polar orthorhombic Hf₀.₅Zr₀.₅O₂ (space group 29) with a cation-site Ti fraction of 6.25%, in-plane lattice fixed to the polar phase's (001) plane at 0% biaxial strain, most stable orientation of this phase, one Hf₁₅Zr₁₅Ti₂O₆₄ special quasirandom structure | r2SCAN (remark: not checked against measurements) | pseudocubic lattice parameter, shortest axis: 5.031 Å | second-longest pseudocubic lattice parameter: 5.065 Å | largest pseudocubic lattice parameter: 5.265 Å
polar orthorhombic (Pca21) HfO₂, εxx = εyy = +2% referred to the polar phase's (011) plane, this phase's own lowest-energy orientation | r²SCAN+rVV10 (remark: not checked against measurements) | pseudocubic lattice parameter, shortest axis: 5.025 Å | second-longest pseudocubic lattice parameter: 5.063 Å | largest pseudocubic lattice parameter: 5.336 Å
Al,Ta:HfO₂, orthorhombic Pbcn, 3.12% Al + 3.12% Ta on cation sites, stress-free, Hf₃₀AlTaO₆₄ SQS supercell, one configuration | PBEsol (remark: not checked against measurements) | pseudocubic lattice parameter, shortest axis: 4.887 Å | second-longest pseudocubic lattice parameter: 5.179 Å | largest pseudocubic lattice parameter: 5.696 Å
vacancy-compensated Ba-doped Hf₀.₅Zr₀.₅O₂ (monoclinic, P21/c) with 3.12% Ba on cation sites and 1.56% vacancies on O sites, in-plane lattice fixed to the polar phase's (111) plane at -1% biaxial strain, most stable orientation of this phase, one Zr₁₆Hf₁₅BaO₆₃ special quasirandom structure | PBEsol (remark: not checked against measurements; the monoclinic phase is strongly distorted) | pseudocubic lattice parameter, shortest axis: 5.080 Å | second-longest pseudocubic lattice parameter: 5.161 Å | largest pseudocubic lattice parameter: 5.379 Å
P42/nmc-phase ZrO₂ whose cation sites are 6.25% Ga and whose O sites are 1.56% vacant, the vacancies compensating the dopant, stress-free, Zr₃₀Ga₂O₆₃ SQS supercell, one configuration | r²SCAN+rVV10 (remark: not checked against measurements) | pseudocubic lattice parameter, shortest axis: 5.070 Å | second-longest pseudocubic lattice parameter: 5.071 Å | largest pseudocubic lattice parameter: 5.189 Å
P42/nmc-phase ZrO₂ whose cation sites are 3.12% Sr and whose O sites are 1.56% vacant, the vacancies compensating the dopant, in-plane lattice fixed to the polar phase's (111) plane at +1% biaxial strain, most stable orientation of this phase, one Zr₃₁SrO₆₃ special quasirandom structure | PBEsol (remark: not checked against measurements; the tetragonal cell is distorted, and is tetragonal only on average) | pseudocubic lattice parameter, shortest axis: 5.106 Å | second-longest pseudocubic lattice parameter: 5.110 Å | largest pseudocubic lattice parameter: 5.209 Å
ZrO₂ (polar orthorhombic Pca2₁) doped with Y on 6.25% of the cation sublattice and charge-balanced by vacancies on 1.56% of O sites, in-plane lattice fixed to the polar phase's (111) plane at +1% biaxial strain, most stable orientation of this phase, one Zr₃₀Y₂O₆₃ special quasirandom structure | r²SCAN+rVV10 (remark: not checked against measurements) | pseudocubic lattice parameter, shortest axis: 5.097 Å | second-longest pseudocubic lattice parameter: 5.131 Å | largest pseudocubic lattice parameter: 5.298 Å
polar orthorhombic ZrO₂ (space group 29) with a cation-site Ti fraction of 6.25%, in-plane lattice fixed to the polar phase's (001) plane at -3% biaxial strain, most stable orientation of this phase, one Zr₃₀Ti₂O₆₄ special quasirandom structure | LDA (remark: not checked against measurements) | pseudocubic lattice parameter, shortest axis: 4.845 Å | second-longest pseudocubic lattice parameter: 5.045 Å | largest pseudocubic lattice parameter: 5.255 Å
monoclinic (P21/c) ZrO2 with B on 6.25% of the cation sites and compensating vacancies on 1.56% of the O sites, stress-free, one quasi-random Zr30B2O63 cell | r²SCAN+rVV10 (remark: not checked against measurements) | pseudocubic lattice parameter, shortest axis: 5.141 Å | second-longest pseudocubic lattice parameter: 5.178 Å | largest pseudocubic lattice parameter: 5.337 Å
tetragonal (P42/nmc) Hf₀.₅Zr₀.₅O₂ doped with 12.5 at.% Sn (cation basis), stress-free, Hf₁₄Zr₁₄Sn₄O₆₄ SQS supercell, one configuration | LDA (remark: not checked against measurements) | pseudocubic lattice parameter, shortest axis: 5.024 Å | second-longest pseudocubic lattice parameter: 5.027 Å | largest pseudocubic lattice parameter: 5.151 Å
vacancy-compensated Sr-doped HfO₂ (monoclinic, P21/c) with 3.12% Sr on cation sites and 1.56% vacancies on O sites, in-plane lattice fixed to the polar phase's (111) plane at +1% biaxial strain, most stable orientation of this phase, one Hf₃₁SrO₆₃ special quasirandom structure | LDA (remark: not checked against measurements) | pseudocubic lattice parameter, shortest axis: 4.876 Å | second-longest pseudocubic lattice parameter: 5.034 Å | largest pseudocubic lattice parameter: 5.247 Å
ZrO₂ (polar orthorhombic Pca2₁) doped with Ba on 3.12% of the cation sublattice and charge-balanced by vacancies on 1.56% of O sites, in-plane lattice fixed to the polar phase's (111) plane at +2% biaxial strain, most stable orientation of this phase, one Zr₃₁BaO₆₃ special quasirandom structure | r²SCAN+rVV10 (remark: not checked against measurements) | pseudocubic lattice parameter, shortest axis: 5.104 Å | second-longest pseudocubic lattice parameter: 5.141 Å | largest pseudocubic lattice parameter: 5.339 Å
tetragonal (P42/nmc) HfO₂ doped with 6.25 at.% Ce (cation basis), in-plane lattice fixed to the polar phase's (111) plane at -2% biaxial strain, most stable orientation of this phase, one Hf₃₀Ce₂O₆₄ special quasirandom structure | PBEsol (remark: not checked against measurements; the tetragonal cell is distorted, and is tetragonal only on average) | pseudocubic lattice parameter, shortest axis: 5.126 Å | second-longest pseudocubic lattice parameter: 5.133 Å | largest pseudocubic lattice parameter: 5.276 Å
monoclinic (P21/c) Hf0.5Zr0.5O2 with Al on 6.25% of the cation sites and compensating vacancies on 1.56% of the O sites, clamped to the polar phase's (111) plane at +2% biaxial strain, in its own lowest orientation, one quasi-random Hf15Zr15Al2O63 cell | LDA (remark: not checked against measurements) | pseudocubic lattice parameter, shortest axis: 4.899 Å | second-longest pseudocubic lattice parameter: 5.050 Å | largest pseudocubic lattice parameter: 5.241 Å
monoclinic (P21/c) HfO2 with Ti on 6.25% of the cation sites, clamped to the polar phase's (001) plane at -2% biaxial strain, in its own lowest orientation, one quasi-random Hf30Ti2O64 cell | r²SCAN+rVV10 (remark: not checked against measurements) | pseudocubic lattice parameter, shortest axis: 4.899 Å | second-longest pseudocubic lattice parameter: 5.118 Å | largest pseudocubic lattice parameter: 5.315 Å
P21/c ZrO₂ with 6.25% of the cations replaced by Ce, in-plane lattice fixed to the polar phase's (001) plane at -3% biaxial strain, most stable orientation of this phase, one Zr₃₀Ce₂O₆₄ special quasirandom structure | r²SCAN+rVV10 (remark: not checked against measurements; the monoclinic phase is strongly distorted) | pseudocubic lattice parameter, shortest axis: 4.935 Å | second-longest pseudocubic lattice parameter: 5.130 Å | largest pseudocubic lattice parameter: 5.484 Å
monoclinic (P21/c) HfO2 with La on 6.25% of the cation sites and compensating vacancies on 1.56% of the O sites, clamped to the polar phase's (111) plane at +2% biaxial strain, in its own lowest orientation, one quasi-random Hf30La2O63 cell | r2SCAN (remark: not checked against measurements) | pseudocubic lattice parameter, shortest axis: 4.989 Å | second-longest pseudocubic lattice parameter: 5.156 Å | largest pseudocubic lattice parameter: 5.332 Å
cerium-doped ZrO₂, antipolar orthorhombic phase (Pbca), dopant concentration 18.8% of cation sites, stress-free, Zr₂₆Ce₆O₆₄ SQS supercell, one configuration | r2SCAN | pseudocubic lattice parameter, shortest axis: 5.139 Å | second-longest pseudocubic lattice parameter: 5.177 Å | largest pseudocubic lattice parameter: 5.318 Å
tetragonal P42/nmc HfO₂ with La and Ta substituting 12.5% and 12.5% of the cations, respectively, stress-free, Hf₂₄La₄Ta₄O₆₄ SQS supercell, one configuration | r²SCAN+rVV10 (remark: not checked against measurements; the tetragonal cell is distorted, and is tetragonal only on average) | pseudocubic lattice parameter, shortest axis: 5.124 Å | second-longest pseudocubic lattice parameter: 5.138 Å | largest pseudocubic lattice parameter: 5.256 Å
Hf₀.₅Zr₀.₅O₂ (polar orthorhombic Pca2₁) doped with Gd on 6.25% of the cation sublattice and charge-balanced by vacancies on 1.56% of O sites, in-plane lattice fixed to the polar phase's (001) plane at -1% biaxial strain, most stable orientation of this phase, one Hf₁₅Zr₁₅Gd₂O₆₃ special quasirandom structure | r²SCAN+rVV10 (remark: not checked against measurements) | pseudocubic lattice parameter, shortest axis: 5.007 Å | second-longest pseudocubic lattice parameter: 5.129 Å | largest pseudocubic lattice parameter: 5.216 Å
cerium-doped HfO₂, antipolar orthorhombic phase (Pbca), dopant concentration 3.12% of cation sites, stress-free, Hf₃₁CeO₆₄ SQS supercell, one configuration | r2SCAN | pseudocubic lattice parameter, shortest axis: 5.022 Å | second-longest pseudocubic lattice parameter: 5.076 Å | largest pseudocubic lattice parameter: 5.239 Å
tetragonal (P42/nmc) HfO₂ doped with 50 at.% Zr (cation basis), stress-free, Hf₁₆Zr₁₆O₆₄ SQS supercell, one configuration | r²SCAN+rVV10 | pseudocubic lattice parameter, shortest axis: 5.064 Å | second-longest pseudocubic lattice parameter: 5.064 Å | largest pseudocubic lattice parameter: 5.190 Å
monoclinic (P21/c) Hf0.5Zr0.5O2 with Y on 6.25% of the cation sites and compensating vacancies on 1.56% of the O sites, clamped to the polar phase's (111) plane at 0% biaxial strain, in its own lowest orientation, one quasi-random Hf15Zr15Y2O63 cell | PBEsol (remark: not checked against measurements; the monoclinic phase is strongly distorted) | pseudocubic lattice parameter, shortest axis: 5.092 Å | second-longest pseudocubic lattice parameter: 5.185 Å | largest pseudocubic lattice parameter: 5.378 Å
tetragonal (P42/nmc) ZrO2 with Ni on 9.38% of the cation sites and compensating vacancies on 4.69% of the O sites, stress-free, one quasi-random Zr29Ni3O61 cell | r²SCAN+rVV10 (remark: not checked against measurements) | pseudocubic lattice parameter, shortest axis: 5.067 Å | second-longest pseudocubic lattice parameter: 5.102 Å | largest pseudocubic lattice parameter: 5.113 Å
Sc-doped antipolar o-HfO₂ (Pbca), Sc on 6.25% of cation sites, 1.56% compensating and 3.12% uncompensated V_O as fractions of O sites, stress-free, Hf₃₀Sc₂O₆₁ SQS supercell, one configuration | PBEsol (remark: not checked against measurements) | pseudocubic lattice parameter, shortest axis: 4.988 Å | second-longest pseudocubic lattice parameter: 5.036 Å | largest pseudocubic lattice parameter: 5.206 Å
monoclinic (P21/c) ZrO2 with Cd on 6.25% of the cation sites and compensating vacancies on 3.12% of the O sites, stress-free, one quasi-random Zr30Cd2O62 cell | r2SCAN (remark: not checked against measurements) | pseudocubic lattice parameter, shortest axis: 5.173 Å | second-longest pseudocubic lattice parameter: 5.206 Å | largest pseudocubic lattice parameter: 5.352 Å
antipolar orthorhombic (Pbca) HfO2 with In on 12.5% of the cation sites and Ta on 12.5% of the cation sites, stress-free, one quasi-random Hf24In4Ta4O64 cell | r²SCAN+rVV10 (remark: not checked against measurements) | pseudocubic lattice parameter, shortest axis: 4.985 Å | second-longest pseudocubic lattice parameter: 5.048 Å | largest pseudocubic lattice parameter: 5.211 Å
antipolar orthorhombic (Pbca) HfO2 with Al on 6.25% of the cation sites and compensating vacancies on 1.56% of the O sites, clamped to the polar phase's (001) plane at -3% biaxial strain, in its own lowest orientation, one quasi-random Hf30Al2O63 cell | r²SCAN+rVV10 (remark: not checked against measurements) | pseudocubic lattice parameter, shortest axis: 4.848 Å | second-longest pseudocubic lattice parameter: 5.066 Å | largest pseudocubic lattice parameter: 5.230 Å
P42/nmc-phase HfO₂ whose cation sites are 6.25% Gd and whose O sites are 1.56% vacant, the vacancies compensating the dopant, in-plane lattice fixed to the polar phase's (111) plane at +1% biaxial strain, most stable orientation of this phase, one Hf₃₀Gd₂O₆₃ special quasirandom structure | LDA (remark: not checked against measurements; the tetragonal cell is distorted, and is tetragonal only on average) | pseudocubic lattice parameter, shortest axis: 5.032 Å | second-longest pseudocubic lattice parameter: 5.053 Å | largest pseudocubic lattice parameter: 5.127 Å
antipolar orthorhombic Pbca ZrO₂ with a samarium cation fraction of 12.5% and a compensating oxygen-vacancy concentration of 3.12% of O sites, stress-free, Zr₂₈Sm₄O₆₂ SQS supercell, one configuration | LDA (remark: not checked against measurements) | pseudocubic lattice parameter, shortest axis: 5.070 Å | second-longest pseudocubic lattice parameter: 5.111 Å | largest pseudocubic lattice parameter: 5.187 Å
vacancy-compensated Ba-doped HfO₂ (monoclinic, P21/c) with 3.12% Ba on cation sites and 1.56% vacancies on O sites, in-plane lattice fixed to the polar phase's (001) plane at +2% biaxial strain, most stable orientation of this phase, one Hf₃₁BaO₆₃ special quasirandom structure | r²SCAN+rVV10 (remark: not checked against measurements) | pseudocubic lattice parameter, shortest axis: 5.119 Å | second-longest pseudocubic lattice parameter: 5.126 Å | largest pseudocubic lattice parameter: 5.358 Å
tetragonal (P42/nmc) ZrO₂ co-doped with Ga on 3.12% and Sc on 3.12% of the cation sites, with compensating vacancies on 1.56% of the O sites, stress-free, Zr₃₀GaScO₆₃ SQS supercell, one configuration | r2SCAN (remark: not checked against measurements) | pseudocubic lattice parameter, shortest axis: 5.086 Å | second-longest pseudocubic lattice parameter: 5.087 Å | largest pseudocubic lattice parameter: 5.202 Å